Calculated properties

| formula | space group | case | method | result |
|---|---|---|---|---|
| BeSiN2 | P-6m2 | - | WC | mean density of states in a window of roughly ±0.2 eV centred on EF 0.111 states/eV per atom |
| Hf3CoPd2Ge3 | Amm2 | shear strain of +1.5% between the [010] and [100] directions | DFT-PBE | mean density of states in a window of roughly ±0.2 eV centred on EF 0.590 states/eV per atom; strain energy 1.043 meV per atom; shear stress τ 1.348 GPa |
| α-NiS | P63/mmc | - | DFT-PBEsol | mean density of states in a window of roughly ±0.2 eV centred on EF 0.622 states/eV per atom; average vF 3.547 10⁵ m/s |
| anatase-type ZrO2 | I41/amd | +1.5% uniaxial strain along [001] | DFT (r2SCAN) | strain energy 1.167 meV per atom; σ (uniaxial, tension positive) 1.965 GPa |